compound	symmetry	system	experiment	method	remark	result
cubic BYNO	Fm3̄m, #225	+1.5% (001) biaxial strain, out-of-plane dimension fixed	-	PBEsol	doubtful	direction-averaged hole mass mh (harmonic mean) 1.457 m_e
orthorhombic KScSn₂O₆	Amm2, #38	-	-	PBEsol	-	direction-averaged hole mass mh (harmonic mean) 1.563 m_e
B4 magnesia	-	lattice parameters set to ZnO values	unstrained MgO (Fm-3m): shear modulus 131 GPa, Young's modulus 315 GPa (ceramic, 293 K)	PBEsol	-	direction-averaged hole mass mh (harmonic mean) 1.040 m_e; G_Hill 49.01 GPa; Young's modulus (Voigt–Reuss–Hill average) 130.0 GPa; elastic stiffness constant C11 198.9 GPa; elastic stiffness constant C12 102.4 GPa
orthorhombic GeSi₅	Pmma, #51	uniaxially strained by -2.4% along [010], zero transverse strain	-	GLLB-SC	-	direction-averaged hole mass mh (harmonic mean) 0.221 m_e